We ran r²SCAN on Pd migration by the interstitial mechanism in SiC (4H, charge 0) (remark: this method missed its lab check) and found that its migration barrier (within the (0 0 1) plane) is 0.80 eV.
When Cl_i migration in gallium antimonide (zinc-blende, q=-1) is calculated with RPA+ on HSE06's orbitals (remark: not checked against measurements), the migration barrier (in all three dimensions) is 1.09 eV.
We ran HSE06 on a learned potential's paths on oxygen vacancy migration in Y3ScO6 [Ia-3] (ion charge: -2, path: the easiest) and found that its migration barrier is 1.00 eV.
When Ag migration by the interstitial mechanism in Si3N4 [P63/m] (β-phase, charge 0, unpaired electrons: 1) is calculated with r²SCAN, the migration barrier (along [0 0 1]) is 0.09 eV.
We ran r²SCAN on H migration by the interstitial mechanism in C (diamond-cubic, charge +1) and found that its migration barrier (in all three dimensions) is 0.21 eV.
When In migration by the interstitial mechanism in GaP (zinc-blende, charge +1) is calculated with HSE06, the migration barrier (in all three dimensions) is 1.20 eV.
When H_i migration in aluminum oxide [C2/m] (θ-phase, q=+1) is calculated with r²SCAN, the migration barrier (along [0 1 0]) is 0.32 eV, the upper bound on the migration barrier (within the (2 0 -1) plane) is 1.35 eV and the upper bound on the migration barrier (in all three dimensions) is 1.38 eV.
When Sc migration by the vacancy mechanism in ZnSe [F-43m] (zinc-blende, on Zn's site, paired with a vacancy of Zn, charge -1) is calculated with r²SCAN, the migration barrier (in all three dimensions) is 1.35 eV and the top of the highest hop in which the guest moves is 0.49 eV.
When Ru_i migration in hafnia (polar orthorhombic, q=+1, unpaired electrons: 1) is calculated with RPA+ on r2SCAN's orbitals (remark: this method missed its lab check), the migration barrier (along [0 0 1]) is 2.53 eV.
When Cu_i migration in molybdenum disulphide (bulk 2H, q=+1) is calculated with HSE06 (remark: this method missed its lab check), the migration barrier (within the (0 0 1) plane) is 0.38 eV.
When Ag migration by the interstitial mechanism in BN (hexagonal, charge +1) is calculated with HSE06 (remark: this method missed its lab check), the migration barrier (within the (0 0 1) plane) is 0.03 eV.
We ran r²SCAN on Sb migration by the interstitial mechanism in ZrO2 (monoclinic, charge -1) (remark: this method missed its lab check) and found that its migration barrier (within the (1 0 0) plane) is 1.68 eV.
We ran HSE06 on a learned potential's paths on Ag_i migration in Ag2CdSiS4 [Pmn21] (ion charge: 1, path: the easiest) and found that its migration barrier is 0.21 eV.
We ran HSE06 on Sn migration by the interstitial mechanism in InP (zinc-blende, charge 0) and found that its migration barrier (in all three dimensions) is 0.86 eV.
When migration of the Cl_O–V_O pair in magnesium oxide (rock-salt, q=+3) is calculated with CCSD(T) embedded in RPA+ (remark: this method missed its lab check), the migration barrier (in all three dimensions) is 2.15 eV.
When Zn_i migration in ordered ZnSe0.875S0.125 [F-43m] (ion charge: 2, path: the easiest) is calculated with HSE06 on a learned potential's paths, the migration barrier is 0.66 eV.